Computed values

crystal  space group  case  functional  remark  total magnetic moment per atom [μB per atom]
orthorhombic Fe$_2$CoNiB$_2$  Fmm2  -  RPBE  -  0.7
tetragonal MoZr$_2$VN$_4$  P4mm  on the lattice of HfZr2VN4  LDA  -  0.1
rhombohedral FeCrO$_3$  R32  -  PBE+U  -  0.0
tetragonal Mn$_2$AuZn  P4/mmm  -  RPBE  -  0.0
rhombohedral cobalt aluminide  R$\bar{3}$m  C2/m order  revTPSS  -  0.4
cubic La$_4$Al$_3$FeO$_{12}$  Im$\bar{3}$m  +2.4% biaxial strain in the (001) plane, other dimensions held  LDA  -  0.2
hexagonal CoAg  P6$_3$/mmc  spins ferromagnetic  GGA-PBEsol  -  0.9
CrFe3P2  Pm  -  GGA-PBE  -  0.1
FePt2Ni  P4/mmm  -  rSCAN  -  1.3
cubic TiCo  Pm$\bar{3}$m  -  PW91  not the ground state; doubtful  0.4
Sr3Fe2O5Br2  I4/mmm  +1% biaxial strain in the (001) plane  PBE+D3(BJ)  not the ground state  0.7
cubic ScHfFe$_4$  F$\bar{4}$3m  -  GGA-PBEsol  -  1.0
trigonal Fe$_3$Co$_2$Mn  P$\bar{3}$m1  +1% biaxial strain in the (0001) plane  GGA-PBEsol  -  2.1
monoclinic Co$_4$B$_3$  C2/c  at 10 GPa  r²SCAN  -  0.4
Ba2RuNbO6  P4/mmm  +2.4% biaxial strain in the (110) plane  r²SCAN  -  0.1
orthorhombic As$_3$Fe$_2$AlO$_9$  Cmmm  -  GGA-PBEsol  -  0.3